When orthorhombic Ta2S5 (space group Cmmm) is calculated with DFT (r2SCAN), the formation energy is -0.76 eV per atom.